HSE06-D3(BJ)//r²SCAN+rVV10 gives the etch step (*As)2(*AsCl)GaCl → the surface without it + GaCl(g) (GaCl leaving; once the site has reacted with 1 Cl2) on bare GaAs(110) (1.35 nm² cell) (remark: not checked against measurements; a spin crossing wasn't calculated; it's only for a move to another site; the saddle may be that of another motion) an effective activation energy E_a,eff (largest rise from any state to any subsequent state, desorption included) of 2.90 eV.
DD-PBE0 on HSE06 geometries gives the magnesium–nitrogen complex (Mg(Al)–N(O)) in alpha-Al₂O₃ (charge +3, spin 1/2, about C1 symmetry, nucleus: O with 1 N at 1.35 Å and 3 Al at 1.97 to 2.15 Å, 1.35 Å from the atom with the most spin) a ¹⁷O A_iso of -13.2 MHz, an anisotropic part b of the ¹⁷O hyperfine interaction (A∥ = a_iso + 2b) of -19.5 MHz, an electric quadrupole interaction constant eQV_zz/h of O-17 of -12.5 MHz and a Voronoi atomic spin population ρ of 0.093 electrons.